Simulation summary

Sc3In4Si2 (P-62m); r2SCAN+SOC; formation energy -0.32 eV/atom
Cs4BeBi2 (R-3m); PBEsol; computed band gap 0.70 eV
KMgBiCl6 (P312); r2SCAN; mean electron effective mass 1.35 m_e
In2AlAs2Sb (P3m1); r2SCAN (remark: without LO-TO splitting); highest zone-center phonon frequency 318 cm-1
InB4P5 (R3m); r2SCAN; density 3.625 g/cm³; mean distance to the nearest neighbour 2.015 Å; lattice constant a 3.167 Å; lattice constant c 49.50 Å; mean distance from the B site to its 4 nearest neighbours 1.949 Å
Ba3Ti2O7 (I4/mmm); rigid-ion Morse (force field); lowest optical phonon at the zone centre (negative if imaginary) 74.88 cm⁻¹
SrAl3Si (I4mm); r2SCAN; Drude plasma energy (mean over directions) 5.172 eV; Drude plasma energy (in the basal plane) 6.028 eV; Drude plasma energy (along c) 2.752 eV; resistivity times mean free path, ρλ (mean over directions) 16.52 10⁻¹⁶ Ω m²; resistivity times mean free path, ρλ (in the basal plane) 12.58 10⁻¹⁶ Ω m²; resistivity times mean free path, ρλ (along c) 44.22 10⁻¹⁶ Ω m²
Y2Sc2As3S (Cmmm); BEEF-vdW; density of states within about 0.4 eV of the Fermi level 0.294 states/eV per atom; highest zone-centre vibration of the computed cell 298.2 cm⁻¹
Ti3Mo3N4 (P4mm); PBEsol; density 7.496 g/cm³; mean distance to the nearest neighbour 2.074 Å; lattice constant a 2.952 Å; lattice constant c 12.40 Å; mean distance from the Ti site to its 5 nearest neighbours 2.086 Å
Mg2Zn3Te5 (I-4m2); PBEsol; static dielectric constant 10.0
CuNiZn2 (P4/mmm); PBEsol; volume 11.9 Å³/atom
CaPdLiZn (R3m); r2SCAN; phonon-limited resistivity at 300 K 21.9 μΩ cm
Cu4Si (I4/m), +2.25% uniaxial strain along [001], other dimensions held; r2SCAN; density of states within about 0.2 eV of the Fermi level 0.254 states/eV per atom; energy relative to the unstrained cell 3.599 meV/atom; uniaxial stress, positive in tension 4.443 GPa
Zr3S2Se4 (P3m1); LDA; volume 22.8 Å³/atom
WAlO4 (P2_1/c); PBEsol; density of states within about 0.4 eV of the Fermi level 0.469 states/eV per atom; shear modulus (Hill average) 106.2 GPa; Young's modulus (Hill average) 276.8 GPa; energy relative to the C2/m structure 128.0 meV/atom; Poisson's ratio (Hill average) 0.304; longitudinal speed of sound in a polycrystal 7.088 km/s
SrCa5S6 (C2/m); v2-sregTM; hole mass (harmonic mean over directions) 0.532 m_e